Simulation summary

ordered AlSe<sub>0.75</sub>S<sub>0.25</sub> in P3m1, Cd-on-Al substitution (site 4 of 4), site fraction 1/16 by PBE+D4 (remark: doubtful: it includes the strain energy of another functional's geometry) -> ΔE<sub>sub</sub> 1.48 eV